- Hf1 N1 [No. 225], O randomly substituted for N, defect-to-lattice-site ratio 12.0:100, corresponding to 24% of the nitrogen positions: LDA on PBEsol geometries electronic density of states at the Fermi energy, N(EF) 0.30 states/(eV atom)